Calculated properties

Crystal, System, Functional, Mean length of the stretching bonds [Å]
α-cristobalite SiO2(101) with 4.9 single silanols per nm², "band of the symmetric C-H stretch of CH3 bonded to Si (3 modes per cell) at the reacting site before the step O-SiMe3* + SiCl4 → O-SiCl3* + SiMe3Cl (earlier: SiMe3(NMe2) binds at O-H and loses NMe2 as HNMe2), 1.6 nm² cell", rev-vdW-DF2, 1.103